[PBE+D3(BJ)] SnPtS4 in P-3m1, -1% biaxial strain in the (0001) plane: energy relative to the unstrained cell = 2.327 meV/atom, mean in-plane stress, positive in tension = -1.841 GPa
[optB86b-vdW] HfPtS4 in P2/m, monoclinic, +2% biaxial (100) strain at constant perpendicular cell length: energy relative to the unstrained cell = 7.486 meV/atom, mean in-plane stress, positive in tension = 2.990 GPa
[EAM (force field)] Co2Fe5 in Fmmm, orthorhombic, biaxially strained by -2.4% in the (001) plane: energy relative to the unstrained cell = 15.82 meV/atom, mean in-plane stress, positive in tension = -9.698 GPa
[DFT (PBEsol)] AsGaLuP in Pmm2, orthorhombic, biaxially strained by -0.8% in the (010) plane: energy relative to the unstrained cell = 1.230 meV/atom, mean in-plane stress, positive in tension = -0.909 GPa